DFT results

r2SCAN+rVV10 run on Li2Zn(CO3)2 (space group R-3) finished: net magnetic moment = 0.0 μB per atom
r2SCAN+U run on ZnFe(CO3)2 (space group R-3) finished: net magnetic moment = 0.0 μB per atom